a bilayer of GaSe-type In2SeTe (Se-In-In-Te from the bottom) sliding from AbbA BaaB to AbbA CbbC stacking, sites lettered from the bottom, anions in capitals by DFT (LDA) (remark: not checked against measurements) → cell parameter a (kept at the isolated-layer value) 4.097 Å, change in the electrostatic potential step (top vacuum minus bottom vacuum) -27.8 mV, switchable 2D polarisation (half the magnitude of the change in vertical dipole per unit area) 0.123 pC/m, barrier to slide out of AbbA CbbC stacking 31.22 meV per unit cell, sliding barrier per area (out of AbbA CbbC stacking) 2.148 meV/Å², energy barrier to sliding out of AbbA BaaB stacking 18.79 meV per unit cell
a bilayer of MoSSe (Se-Mo-S from the bottom) on MoSSe (S-Mo-Se from the bottom) sliding from AbA BcB to AbA CaC stacking, under a vertical pressure of 8 GPa, sites lettered from the bottom, anions in capitals by optB86b-vdW (remark: not checked against measurements) → cell parameter a (kept at the isolated-layer value) 3.225 Å, change in the electrostatic potential step (top vacuum minus bottom vacuum) 209.7 mV, switchable 2D polarisation (half the magnitude of the change in vertical dipole per unit area) 0.928 pC/m, monolayer C11^2D 127.1 N/m, monolayer C12^2D 28.4 N/m